Q: What does r2SCAN with HSE06 band edges give for a Cu_Sc center in orthorhombic CuScHfSe4 (No. 74) (under the most favorable growth conditions for the defect) (remark: further charges may be stable)?
A: The ΔE_f(q = -1) with the Fermi energy at the VBM is 1.31 eV and the ΔE_f(q = -2) with the Fermi energy at the VBM is 1.85 eV.